r²SCAN predicts that ZrIn2 (space group Cmmm, orthorhombic) has a real part of the dielectric function at 633 nm of 5.7 and an Im(ε) at 633 nm of 25.
r²SCAN gives LaIrAl3 (space group I4mm, tetragonal) a real part of the dielectric function at 633 nm of -5.0 and an Im(ε) at 633 nm of 16.
r2SCAN+rVV10 gives Pt2Bi3 (space group R-3c, rhombohedral) a real part of the dielectric function at 633 nm of -11 and an Im(ε) at 633 nm of 24.
r²SCAN predicts that WIr8 (space group I4/mmm, tetragonal) has a real part of the dielectric function at 633 nm of -7.5 and an Im(ε) at 633 nm of 49.
r²SCAN predicts that LaTiPt2Al (space group I-4m2, tetragonal) has a real part of the dielectric function at 633 nm of 1.6 and an Im(ε) at 633 nm of 21.
r²SCAN predicts that Y3PtGa3Si2 (space group P-62m, hexagonal) has a real part of the dielectric function at 633 nm of 8.8 and an Im(ε) at 633 nm of 24.
r2SCAN+rVV10 predicts that PbSe2 (space group I4/mcm) has a real part of the dielectric function at 633 nm of 14 and an Im(ε) at 633 nm of 8.0.
r²SCAN predicts that MgHf2Rh2 (space group P4/mbm, tetragonal) has a real part of the dielectric function at 633 nm of 3.7 and an Im(ε) at 633 nm of 13.